According to transition-state theory with Eckart tunneling on CCSD(T)//ωB97X-D3(BJ), the oxidative addition PtCl2(CO)2(g) + GeH4(g) → PtH(GeH3)Cl2(CO)2(g) (remark: the same calculation in ωB97M-V missed its lab check on rates; may be far slower at low pressure; its basis overbinds saddles with such heavy atoms, so the barrier is probably too low) has a log10 of the high-pressure-limit rate constant (cm³ molecule⁻¹ s⁻¹) at 100 °C of -24.2, a log10 of the high-pressure-limit rate constant (cm³ molecule⁻¹ s⁻¹) at 200 °C of -21.8, a log10 of the high-pressure-limit rate constant (cm³ molecule⁻¹ s⁻¹) at 300 °C of -20.2 and a log10 of the high-pressure-limit rate constant (cm³ molecule⁻¹ s⁻¹) at 400 °C of -19.1.